First-principles data

According to HSE06 ΔSCF on r2SCAN geometries, the metal atom (of those within 4 Å) whose 1s level changes most at interstitial H (charge +1) in amorphous Ga-Zn mixed oxide with a molar Ga-to-Zn ratio of 1:2 (remark: not checked against measurements; a learned potential made the glass; most sites include a lasting rearrangement of the glass) has a 1-standard-deviation spread of the Ga 2p XPS chemical shift over the 5 sites at which that atom is gallium of 0.30 eV.